Compound & Symmetry & Method & E$_{form}$ [eV per atom] \\
\hline
Br1 S2 Tl5 & I4/mcm & r2SCAN+rVV10 & -0.54 \\
cubic LaCuO$_{3}$ & - & hybrid DFT (HSE06) & -1.98 \\
Br4 Pb1 Ra1 & R$\bar{3}$m & vdW-DF-cx & -1.53 \\
CaPtSi & P21/c & DFT (r2SCAN) & -1.05 \\
Li1 Mn3 O6 & Cm & DFT (r2SCAN) & -2.10 \\
MgPdF6 & R-3 & DFT (PBE) & -2.12 \\
As2 In2 Sr1 & P6$_{3}$/mmc & r2SCAN+rVV10 & -0.80 \\
Al1 Nb1 Ti2 & Fm$\bar{3}$m & DFT (PBE) & -0.22 \\